First-principles data

harmonic transition-state theory on rev-vdW-DF2 gives O–O bond cleavage (O₂* → 2 O*) on Ir(111) at a Cp precoverage of 1.9 per nm² (1.61 nm² cell) (remark: this method missed its lab check on clean surfaces' barriers; the layer has a lower arrangement that the search missed; any barrier to entering the layer is left out) a common logarithm of the reaction probability per surface collision from the gas phase at 300 °C, layer blocking not included of 0.0.
harmonic transition-state theory on optB88-vdW//rev-vdW-DF2 predicts that the reaction HF* → F* + H* on Si-terminated tetragonal WSi₂(112) precovered with 16.9 F per nm² (1.24 nm² cell) (remark: the same calculation in rev-vdW-DF2 missed its lab check on clean surfaces' barriers; the layer has a lower arrangement that the search missed; the surface itself rearranges; may include a further rebuilding of the surface) has a common logarithm of the reaction probability per surface collision from the gas phase at 300 °C, layer blocking not included of -8.7.
harmonic transition-state theory on RPBE//rev-vdW-DF2 predicts that the surface reaction HCOOH(ads) → HCOO(ads) + H(ads) on Ru(101̄5) precovered with 1.8 ethylcyclopentadienyl groups per nm² (1.69 nm² cell) (remark: any barrier to entering the layer is left out) has a common logarithm of the reaction probability per surface collision from the gas phase at 300 °C, layer blocking not included of -2.5.
harmonic transition-state theory on r2SCAN+rVV10//rev-vdW-DF2 gives the surface reaction HCHO* → CH₂* + O* over Mo(110) in the presence of 2.3 adsorbed acac groups per nm² (1.75 nm² cell, acac: acetylacetonate) (remark: the same calculation in rev-vdW-DF2 missed its lab check on clean surfaces' barriers; the layer has a lower arrangement that the search missed; any barrier to entering the layer is left out) a common logarithm of the reaction probability per surface collision from the gas phase at 300 °C, layer blocking not included of 0.0.
harmonic transition-state theory on optB88-vdW//rev-vdW-DF2 gives the reaction Sc(N(CH3)2)3* → Sc(N(CH3)2)2* + N(CH3)2* on Al/Sc-terminated Al3Sc(111) precovered with 15.3 Al per nm² (2.03 nm² cell) (remark: the same calculation in rev-vdW-DF2 missed its lab check on clean surfaces' barriers; the surface itself rearranges; only an estimate, as no saddle converged; may be too fast, as any rise to the separated fragments isn't counted) a log10 of the reaction probability per gas-surface collision at 300 °C of 0.0.
harmonic transition-state theory on RPBE//rev-vdW-DF2 gives the reaction Ru(dmbd)(CO)3* → Ru(CH3C(CH2)C(CH2)CH2)(CO)3* + H* on Al-terminated RuAl(100) precovered with 4.3 C2H5 per nm² (1.61 nm² cell, dmbd: 2,3-dimethylbutadiene) (remark: may be too fast, as any rise to the separated fragments isn't counted) a common logarithm of the reaction probability per surface collision from the gas phase at 300 °C, layer blocking not included of -42.9.
harmonic transition-state theory on rev-vdW-DF2 gives the reaction Si₃H₈* → SiH₃SiH₂* + SiH₃* on Si-terminated tetragonal MoSi₂(112) precovered with 8.1 Cl per nm² (1.24 nm² cell) (remark: this method missed its lab check on clean surfaces' barriers; the layer has a lower arrangement that the search missed; the surface itself rearranges; the layer rearranges into a higher form than its reference, and a lower one may exist; may include a further rebuilding of the surface; DFT didn't follow the whole path) a common logarithm of the reaction probability per surface collision from the gas phase at 300 °C, layer blocking not included of -25.7.
harmonic transition-state theory on r2SCAN+rVV10//rev-vdW-DF2 gives the reaction H2O2* → OOH* + H* on Rh(111) precovered with 1.9 (EtCp) per nm² (1.57 nm² cell) (remark: the same calculation in rev-vdW-DF2 missed its lab check on clean surfaces' barriers; any barrier to entering the layer is left out; the slab's lower magnetic state isn't used; may be too fast, as any rise to the separated fragments isn't counted; a reactant or product has no intact minimum) a common logarithm of the reaction probability per surface collision from the gas phase at 300 °C, layer blocking not included of -0.2.
harmonic transition-state theory on optB88-vdW//rev-vdW-DF2 gives the cleavage of adsorbed SiH₂I₂ to adsorbed SiH₂I plus adsorbed I on Ni-terminated δ-Ni₂Si(100) (b < a < c) precovered to 22.9 Ni per nm² (1.05 nm² cell) (remark: the same calculation in rev-vdW-DF2 missed its lab check on clean surfaces' barriers; the saddle is mainly another motion than the bond's breaking; further bonds break past the saddle) a log10 of the reaction probability per gas-surface collision at 300 °C of 0.0.
harmonic transition-state theory on RPBE//rev-vdW-DF2 predicts that the decomposition of CoH(PF₃)₄* to CoH(PF₃)₃* + PF₃* on Si-terminated CoSi₂(111) with an overlayer of 16.1 Si atoms nm⁻² (1.49 nm² cell) (remark: the barrier may be too high, as the path starts above the reactants' lowest state; the saddle is mainly another motion than the bond's breaking; may be too fast, as any rise to the separated fragments isn't counted) has a log10 of the reaction probability per gas-surface collision at 300 °C of -22.7.
harmonic transition-state theory on rev-vdW-DF2 predicts that the elementary step SiH₃N(CH₃)₂* → N(CH₃)₂* + SiH₃* on NiSi(111) (Ni/Si termination) precovered with 1.7 CH₂CHCH₂ per nm² (1.16 nm² cell) (remark: this method missed its lab check on clean surfaces' barriers; may be too fast, as any rise to the separated fragments isn't counted) has a common logarithm of the reaction probability per surface collision from the gas phase at 300 °C, layer blocking not included of -0.2.